Computed values

With DFT (PBEsol), we obtain for a single Mo adatom on the Ru(0001) surface alloy with 25 at.% Zn in the outermost layer (remark: the added element's arrangement is assumed) a shortest distance to an Ru atom at the most stable adsorption site of 2.33 Å, a z_ad − z_top(clean) at the lowest-energy site of 1.41 Å, a Bader charge at the most stable site of 0.45 e and an abs(m_s) of the adatom from Hirshfeld partitioning, lowest-energy adsorption site of 0.00 μ_B.